When Mg2MnO4 (Cmmm, no. 65) is calculated with r2SCAN+U and HSE06, the centre of the most intense infrared absorption band is 412 1/cm, the intensity of the strongest IR band is 2320 km/mol, the sum of IR intensities is 4771 km/mol and the highest LO frequency of the IR-active modes is 737 1/cm. We ran r2SCAN+U and HSE06 on Co3FeSe4 (Cm, no. 8) and found that its centre of the most intense infrared absorption band is 224 1/cm, its intensity of the strongest IR band is 230 km/mol, its sum of IR intensities is 949 km/mol and its highest LO frequency of the IR-active modes is 274 1/cm. When SiC (P6_3mc, no. 186) is calculated with r2SCAN, the centre of the most intense infrared absorption band is 800 1/cm, the intensity of the strongest IR band is 1688 km/mol, the sum of IR intensities is 2587 km/mol and the highest LO frequency of the IR-active modes is 978 1/cm. As measured, SiC (3C, F-43m) has a zone-centre LO phonon of 972.7 cm⁻¹ (single crystal, 298 K, zero-pressure value of fit to pressure-dependent data, Raman scattering). We ran r2SCAN+rVV10 and r2SCAN on La3CuSiSe7 (P6_3, no. 173) and found that its centre of the most intense infrared absorption band is 171 1/cm, its intensity of the strongest IR band is 948 km/mol, its sum of IR intensities is 3306 km/mol and its highest LO frequency of the IR-active modes is 448 1/cm.